DFT results

YGaTe3 (yttrium gallium telluride) (Ama2) by r2SCAN+rVV10 and r2SCAN => position of the strongest Raman peak 119 1/cm, percentage of the total Raman spectral area in the strongest line 25, scattering efficiency of the strongest Raman-active phonon 5300 ×10⁻⁹ per cm per sr, Raman scattering efficiency integrated over the whole spectrum 21000 ×10⁻⁹ per cm per sr, average electronic permittivity ε_el 7.88
ZnGa2Te2S2 (P1) by r2SCAN+rVV10 and r2SCAN => position of the strongest Raman peak 157 1/cm, percentage of the total Raman spectral area in the strongest line 30, scattering efficiency of the strongest Raman-active phonon 3200 ×10⁻⁹ per cm per sr, Raman scattering efficiency integrated over the whole spectrum 11000 ×10⁻⁹ per cm per sr, average electronic permittivity ε_el 7.41
alpha-triphosphorus pentanitride (C2/c) by r2SCAN => position of the strongest Raman peak 189 1/cm, percentage of the total Raman spectral area in the strongest line 20, scattering efficiency of the strongest Raman-active phonon 63 ×10⁻⁹ per cm per sr, Raman scattering efficiency integrated over the whole spectrum 320 ×10⁻⁹ per cm per sr, average electronic permittivity ε_el 3.78
Sr6BiAl(BO3)6 (R-3) by r2SCAN => position of the strongest Raman peak 946 1/cm, percentage of the total Raman spectral area in the strongest line 18, scattering efficiency of the strongest Raman-active phonon 25 ×10⁻⁹ per cm per sr, Raman scattering efficiency integrated over the whole spectrum 140 ×10⁻⁹ per cm per sr, average electronic permittivity ε_el 3.18
Sr2Al6O11 (Pnnm) by r2SCAN => position of the strongest Raman peak 340 1/cm, percentage of the total Raman spectral area in the strongest line 11, scattering efficiency of the strongest Raman-active phonon 6.4 ×10⁻⁹ per cm per sr, Raman scattering efficiency integrated over the whole spectrum 58 ×10⁻⁹ per cm per sr, average electronic permittivity ε_el 2.89
Cd2ZnTe2Se (Cmc21) by r2SCAN+rVV10 and r2SCAN => position of the strongest Raman peak 123 1/cm, percentage of the total Raman spectral area in the strongest line 42, scattering efficiency of the strongest Raman-active phonon 450 ×10⁻⁹ per cm per sr, Raman scattering efficiency integrated over the whole spectrum 1100 ×10⁻⁹ per cm per sr, average electronic permittivity ε_el 7.15
alpha-boron by r2SCAN => position of the strongest Raman peak 808 1/cm, percentage of the total Raman spectral area in the strongest line 47, scattering efficiency of the strongest Raman-active phonon 3000 ×10⁻⁹ per cm per sr, Raman scattering efficiency integrated over the whole spectrum 6400 ×10⁻⁹ per cm per sr, average electronic permittivity ε_el 9.02; vs experiment: B (beta-rhombohedral, R-3m): electronic permittivity 8.4 (polycrystal, short-wavelength side of the 21 um absorption band)
Ca5Ga6O14 (calcium gallium oxide) (Cmc21) by r2SCAN => position of the strongest Raman peak 676 1/cm, percentage of the total Raman spectral area in the strongest line 17, scattering efficiency of the strongest Raman-active phonon 34 ×10⁻⁹ per cm per sr, Raman scattering efficiency integrated over the whole spectrum 200 ×10⁻⁹ per cm per sr, average electronic permittivity ε_el 3.23
Cu2GaAlSe2S2 (C2) by r2SCAN => position of the strongest Raman peak 229 1/cm, percentage of the total Raman spectral area in the strongest line 29, scattering efficiency of the strongest Raman-active phonon 2300 ×10⁻⁹ per cm per sr, Raman scattering efficiency integrated over the whole spectrum 7900 ×10⁻⁹ per cm per sr, average electronic permittivity ε_el 7.32
MgCdO2 (Cm) by r2SCAN => position of the strongest Raman peak 125 1/cm, percentage of the total Raman spectral area in the strongest line 21, scattering efficiency of the strongest Raman-active phonon 42 ×10⁻⁹ per cm per sr, Raman scattering efficiency integrated over the whole spectrum 200 ×10⁻⁹ per cm per sr, average electronic permittivity ε_el 3.92
La3ZnAlS7 (lanthanum zinc aluminum sulfide) (P63) by r2SCAN => position of the strongest Raman peak 327 1/cm, percentage of the total Raman spectral area in the strongest line 22, scattering efficiency of the strongest Raman-active phonon 330 ×10⁻⁹ per cm per sr, Raman scattering efficiency integrated over the whole spectrum 1500 ×10⁻⁹ per cm per sr, average electronic permittivity ε_el 6.13
ZnGaAlTe3Se (P1) by r2SCAN+rVV10 and r2SCAN => position of the strongest Raman peak 116 1/cm, percentage of the total Raman spectral area in the strongest line 38, scattering efficiency of the strongest Raman-active phonon 4300 ×10⁻⁹ per cm per sr, Raman scattering efficiency integrated over the whole spectrum 11000 ×10⁻⁹ per cm per sr, average electronic permittivity ε_el 7.74